At the mBEEF level, Ta3Ru in Cmcm shows an E_form of -0.28 eV atom⁻¹.